{"compound": "Mg3ZrCu4", "space_group": "R-3m", "system": "(10-10) surface, 6.4 Å film", "method": "DFT-HSE06", "theoretical band gap [eV]": 0.0}
{"compound": "InCuAu3", "space_group": "P21/c, monoclinic", "method": "DFT-HSE06", "theoretical band gap [eV]": 0.0}